{"formula": "otherwise H-covered 4H-SiC(000-1) with bilayer steps", "case": "reaction C2H4(g) → C2H4* (addition to dangling bonds; one C atom bonds to each site) at an atom of a step's edge and a top atom bonded to it (bare Si and bare C), 2.62 nm² cell", "xc": "r2SCAN+rVV10", "C-Si distance at the transition state (a bond that the reaction forms) [Å]": 2.46, "C-C distance at the transition state (a bond that the reaction forms) [Å]": 2.77, "lower bound on the transition state's imaginary frequency [cm-1]": 158}
{"formula": "otherwise adsorbate-free Si(001)-(2×1)", "case": "reaction GaCH3* → Ga* + CH3* (decomposition of an adsorbed fragment; the group's CH3 moves to a surface Si atom that is two bonds from its site) bridging the two atoms of one dimer (Si and Si), 2.36 nm² simulation cell", "xc": "r2SCAN+rVV10", "remark": "the surface rearranged as it relaxed", "C-Si distance at the transition state (a bond that the reaction forms) [Å]": 2.56, "Ga-C distance at the transition state (a bond that the reaction breaks) [Å]": 2.10, "lower bound on the transition state's imaginary frequency [cm-1]": 242}